DFT results

- BaCd<sub>4</sub>Al<sub>2</sub> (I4/mmm): r2SCAN, for the best-conducting or the mean polarisation lowest plasmon energy for the most conductive or the average polarisation 8.93 eV
- La4Al3 (P6/mmm), wavelength: 350, thickness: 10: PBEsol, for the best-conducting or the mean polarisation lowest plasmon energy for the most conductive or the average polarisation 11.28 eV
- Sr<sub>2</sub>Te<sub>5</sub>F<sub>2</sub> (Cmcm): r2SCAN, for the best-conducting or the mean polarisation lowest plasmon energy for the most conductive or the average polarisation 4.39 eV
- CaNd<sub>3</sub>Sc<sub>4</sub>Te<sub>8</sub> (P6<sub>3</sub>mc): r2SCAN, for the best-conducting or the mean polarisation (remark: above a zero of ε1 at 1.97 eV that is too damped to count) lowest plasmon energy for the most conductive or the average polarisation 15.50 eV
- LiSc2Ag (F-43m): r2SCAN, for the best-conducting or the mean polarisation (remark: above a zero of ε1 at 3.69 eV that is too damped to count) lowest plasmon energy for the most conductive or the average polarisation 4.94 eV
- Cu<sub>2</sub>Re<sub>3</sub>O<sub>9</sub> (P6/mmm): r2SCAN, for the best-conducting or the mean polarisation lowest plasmon energy for the most conductive or the average polarisation 2.60 eV
- La<sub>4</sub>ON<sub>2</sub> (R-3m): r2SCAN, for the best-conducting or the mean polarisation (remark: above a zero of ε1 at 2.31 eV that is too damped to count) lowest plasmon energy for the most conductive or the average polarisation 12.32 eV
- Y<sub>2</sub>Ge<sub>3</sub> (Fmmm): r2SCAN, for the best-conducting or the mean polarisation (remark: above a zero of ε1 at 0.64 eV that is too damped to count) lowest plasmon energy for the most conductive or the average polarisation 15.18 eV